First-principles data

With r2SCAN meta-GGA, we obtain for Al6Pd2Mn (space group No. 139) a compression modulus of 99 GPa.